DFT results

orthorhombic Co2Ge3O8 in Pmn2_1 by r²SCAN → mean atomic volume 10.3 Å3/atom